Simulation summary

formula	symmetry	system	theory	remark	result
Mo$_{3}$Re$_{2}$S$_{10}$	Cm	2D sheet, 2 ML	BEEF-vdW	doubtful: the gap is so narrow that the bands may be crossed or inverted	theoretical band gap 0.06 eV
CaO$_{4}$Ti$_{2}$	Cmcm	lead atom occupying a titanium lattice site (PbTi), sublattice concentration 1/12	HSE	-	density of states within about 0.4 eV of the Fermi level 0.060 states/eV per atom
Cu$_{13}$Pt$_{2}$	P$\bar{1}$	(001) surface, 10.9 Å thin film	HSE	doubtful: it includes the strain energy of another functional's geometry	surface energy 1.51 J/m²
Ca$_{2}$N$_{4}$SrW	Pmn2$_{1}$	-	HSE	-	theoretical widest gap near the Fermi level 3.740 eV; theoretical gap between filled and empty levels 3.740 eV
HfPd$_{6}$Ti$_{2}$Zr$_{3}$	Cmmm	-	PET-MAD-S 1.6 (machine-learned potential)	-	highest zone-centre vibration of the computed cell 228.5 cm⁻¹; energy of mixing from ZrTiPd2 and ZrHfPd2 in the P4/mmm structure 5.853 meV/atom
Ir$_{3}$La$_{2}$Mn	R$\bar{3}$m	neutral vacant iridium site (VIr), 24-site supercell	r2SCAN+rVV10	-	density of states within about 0.4 eV of the Fermi level 0.652 states/eV per atom; spin polarisation near the Fermi level -10.36 %; net spin moment of the cell 13.97 μB; largest spin moment on one atom 3.725 μB
AuInLu	P31m	gallium atom occupying a gold lattice site (GaAu) (next to 3 In and 6 Lu), sublattice concentration 1/9	optPBE-vdW	doubtful: it includes the strain energy of another functional's geometry	substitution energy 1.02 eV
Cl$_{6}$CsLiTe	P312	neutral cesium interstitial (Cs$_{\mathrm{i}}$), pure-element reservoirs, 27-atom supercell	GGA-PBEsol	-	formation energy -1.11 eV